crystal  system  functional  remark  log10 of the uptake rate on W(110) over that on SiO2 (150 °C)
clean (110) surface of tungsten in comparison with amorphous SiO2 bearing 4.1 OH per square nanometer  initial uptake of tricarbonyl(trimethylenemethane)ruthenium after the inhibitor trimethoxy(propyl)silane (100 Pa; a full layer wherever it stays), precursor partial pressure 10 Pa  transition-state theory on r2SCAN+rVV10 (no better than guessing on published processes)  this method missed its lab check on sticking probabilities; first steps on ideal surfaces, not a film's selectivity; one patch of a glass that a learned potential made; the reference surface relaxed to a lower form; the slab has a lower form; this approach missed its lab check on selectivity  -9.7